{"formula": "amorphous In-Ga-Zn oxide (In:Ga:Zn = 1:2:1)", "case": "In atom (neighbours O at 2.06, 2.09, 2.20 and 2.28 Å; H at 1.78 Å; nearest metal Ga at 3.04 Å; 1.78 Å from the defect) at an O vacancy with one H 3.9 Å away (charge -1; as H on metal; the missing O was bonded to 1 In and 2 Ga; the metals nearest to the vacant site are In at 1.4 Å, Ga at 1.7 Å, Zn at 2.2 Å, Ga at 2.8 Å and Zn at 3.6 Å)", "xc": "r2SCAN", "remark": "such values missed their lab check, which had only other elements; a learned potential made the glass; metals trap two of the electrons, and in HSE06 such forms are almost never as stable as charge +1", "C_Q(¹¹⁵In) [MHz]": -341, "η (EFG)": 0.87}
{"formula": "In-Zn-O in the amorphous phase (In:Zn at. ratio 2:1)", "case": "In atom (with a share of the trapped electrons; neighbours O at 2.05, 2.08 and 2.14 Å; nearest metal In at 2.78 Å; 5.04 Å from the defect) at interstitial H (charge -1; as a hydroxyl; nearest metals Zn at 2.4 Å, In at 2.5 Å, Zn at 2.8 Å, Zn at 2.8 Å and Zn at 2.9 Å)", "xc": "r2SCAN", "remark": "such values missed their lab check, which had only other elements; a learned potential made the glass; it may ionize in a larger cell; metals trap two of the electrons, and in HSE06 such forms are almost never as stable as charge +1; includes a lasting rearrangement of the glass", "C_Q(¹¹⁵In) [MHz]": -200, "η (EFG)": 0.88}
{"formula": "amorphous In-Ga-Zn oxide (In:Ga:Zn = 3:2:1)", "case": "In atom (bonded to 6 O; 3.40 Å from the defect) at an O vacancy holding one H (charge -1; as H on metal; the missing O was bonded to 2 In and 2 Ga; nearest metals Ga at 1.6 Å, Ga at 1.7 Å, In at 2.5 Å, In at 2.9 Å and In at 3.5 Å)", "xc": "HSE06 on r2SCAN geometries", "remark": "such values missed their lab check, which had only other elements; a learned potential made the glass; metals trap two of the electrons, and in HSE06 such forms are almost never as stable as charge +1; includes a lasting rearrangement of the glass", "C_Q(¹¹⁵In) [MHz]": -150}
{"formula": "In-Ga-Zn oxide (amorphous, 2:1:1 metal atomic ratio)", "case": "In atom (bonded to 5 O; to 6 O without the defect; 2.69 Å from the defect) at an O vacancy (charge +2; the missing O was bonded to 1 In, 2 Ga and 1 Zn; nearest metals Ga at 2.1 Å, Ga at 2.3 Å, In at 2.7 Å, Ga at 3.0 Å and Zn at 3.0 Å)", "xc": "r2SCAN", "remark": "such values missed their lab check, which had only other elements; a learned potential made the glass; includes a lasting rearrangement of the glass", "C_Q(¹¹⁵In) [MHz]": 266, "η (EFG)": 0.51}